Calculated properties

Compound & Symmetry & Case & Theory & Remark & Result & observed \\
\hline
HfZrTi$_2$Mo$_2$N$_6$ & Pm, No. 6 & ε$_{biax}$ = -1% in the (001) plane & r²SCAN & - & V/N 10.5 Å³/atom & - \\
GaB$_2$N$_2$P & Amm2, No. 38 & - & r2SCAN+rVV10 & - & formation energy -0.31 eV atom⁻¹ & - \\
TiO2 & P3221 & +0.8% biaxial strain in the (0001) plane & GFN1-xTB (tight binding) & without LO-TO splitting & ω$_{max}$(Γ) 832 1/cm & unstrained TiO2 (rutile, P42/mnm): highest zone-centre phonon 826 cm⁻¹ (B2g, highest Raman-active mode) \\
NaAg$_2$PS$_4$ & P$\bar{4}$2c, No. 112 & - & LDA & - & V/N 21.0 Å³/atom & - \\
HfGe3O8 & Amm2 & - & MACE-MPA-0 (machine-learned potential) & - & formation energy -2.08 eV atom⁻¹ & - \\
Ta$_3$Ir$_2$Co$_6$Al & Cm, No. 8 & - & PBE & - & mean density of states in a window of roughly ±0.4 eV centred on E$_F$ 1.115 states/eV per atom & - \\
SnO2 & P42/mnm & on the lattice of RuO2 & r²SCAN & without LO-TO splitting & ω$_{max}$(Γ) 970 1/cm & unstrained SnO2 (rutile, P42/mnm): highest zone-centre phonon 782 cm⁻¹ (single crystal, B2g, Raman active) \\
Cs$_2$SrSnCl$_6$ & P4/mmm, No. 123 & - & PET-OMAD-S (machine-learned potential) & without LO-TO splitting & ω$_{max}$(Γ) 255 1/cm & - \\